Simulation summary

Formula	Symmetry	Case	Theory	Remark	Result
hydroxylated α-quartz SiO2(0001) (9.7 geminal silanols/nm²)	-	etch step (*O)SiF3 + Cl2(g) → *OCl + SiClF3(g) (Cl2 breaking the last Si-O back bond; once the site has reacted with 1 HF), 1.44 nm² cell	r2SCAN+rVV10	charges from the smooth valence density	Bader charge of the reacting O atom at the transition state -1.20 e; Bader charge of the reacting Si atom at the transition state 3.22 e
cubic Al	#225	free-standing [111] NW (diameter 0.75 nm), 19 atoms per repeat	r2SCAN	this method missed its lab check on elements' work functions	work function Φ 4.16 eV
clean Si(001)-2x1 with its in-plane lattice constant changed by +3.0%	-	reaction PH3(g) → PH2* + H* (dissociative adsorption) at the two atoms of one dimer (bare Si and bare Si), 2.51 nm² cell	transition-state theory on HSE06-D3(BJ)//r2SCAN+rVV10	r2SCAN+rVV10 missed its lab check on barriers	log10[k(400 °C)/s⁻¹], starting from the adsorbed state 7.8; log10[k(600 °C)/s⁻¹], starting from the adsorbed state 8.9; log10[k(800 °C)/s⁻¹], starting from the adsorbed state 9.6; log10[k(1000 °C)/s⁻¹], starting from the adsorbed state 10.1
monoclinic P21/c phase of Hf0.5Zr0.5O2 with 6.25 cat.% Y, a compensating O-vacancy site fraction of 1.56% and an uncompensated one of 3.12%	-	stress-free, one quasi-random Hf15Zr15Y2O61 cell	r2SCAN+rVV10	only r2SCAN+rVV10 found the lowest electronic state	theoretical density 7.717 g cm⁻³